First-principles data

Crystal  Case  Method  Remark  Energy barrier for polarization switching [meV per 10-atom cell]
CuInP2S6-type CuLaP2S6 monolayer  homogeneous polarization reversal with the lattice held fixed  LDA  not checked against measurements  238.37
CuInP2S6-type CuSbP2S6 monolayer  homogeneous polarization reversal with the lattice held fixed  LDA  not checked against measurements  141.08